DFT results

amorphous SiO$_2$ with 4.1×10¹⁴ OH/cm², tris(tert-butoxy)(hydroxy)silane adsorbed on a full inhibitor layer of (dimethylamino)trimethylsilane (bound by SiMe3(NMe2) + H* → SiC3H9* + C2H7N; 2.8 per nm²), 1.45 nm² supercell / optB88-vdW//r²SCAN+rVV10 (remark: not checked against measurements; one patch of a glass that a learned potential made; the slab has a lower form) / energy of molecular adsorption, with negative values meaning bound -1.04 eV
amorphous HfO$_2$ with 6.7×10¹⁴ OH/cm², HfCl4 adsorbed on a full inhibitor layer of phenylphosphonic acid (bound by PhPO3H2 + OH* → PC6H5O3* + H* + H2O; 3.3 per nm²), less one molecule per cell,, 1.19 nm² supercell / transition-state theory on HSE06-D3(BJ)//r²SCAN+rVV10 (remark: not checked against measurements; one patch of a glass that a learned potential made; with estimated vibrations) / Arrhenius activation energy of molecular desorption at 250 °C 1.59 eV / log10 k$_{des}$ (k$_{des}$ in s⁻¹) for desorption of the intact molecule at 150 °C -1.3 / log10 k$_{des}$ (k$_{des}$ in s⁻¹) for desorption of the intact molecule at 250 °C 2.4 / log10 k$_{des}$ (k$_{des}$ in s⁻¹) for desorption of the intact molecule at 350 °C 4.8
pristine W(110), reaction WF6 → WF5* + F* at a full inhibitor layer of butanethiol (bound by BuSH → C4H9S* + ½ H2; 6.1 per nm²), 1.48 nm² slab cell, gas phase at 10 Pa / transition-state theory on optB88-vdW//r²SCAN+rVV10 (remark: not checked against measurements; from a constrained structure, not a true saddle; its electronic state is in doubt; the adsorbed precursor is ionized, so this holds only at about one per cell; the inhibitors move aside, over an unknown barrier; the top may be a constrained point on the way into the layer; with estimated vibrations) / Arrhenius activation energy for reaction from the adsorbed state (400 °C) 3.24 eV / decadic logarithm of the rate coefficient in s⁻¹ for reaction out of the adsorbed state at 400 °C -12.1
pristine Cu(111), reaction Cu(hfac)2 → Cu(hfac)* + hfac* (Cu(hfac)2 = bis(hexafluoroacetylacetonato)copper) at a full inhibitor layer of butanethiol (bound by BuSH → C4H9S* + ½ H2; 6.1 per nm²), 1.48 nm² slab cell, gas phase at 10 Pa / transition-state theory on rev-vdW-DF2//r²SCAN+rVV10 (remark: not checked against measurements; a surface atom is drawn up, over an unknown barrier; from a constrained structure, not a true saddle; the product can fall back, so it assumes a further step that takes 1 s; with estimated vibrations) / lg(r$_{net}$ / s⁻¹) per site, competing pathways excluded, T = 150 °C -23.7 / lg(r$_{net}$ / s⁻¹) per site, competing pathways excluded, T = 250 °C -21.8 / lg(r$_{net}$ / s⁻¹) per site, competing pathways excluded, T = 350 °C -20.5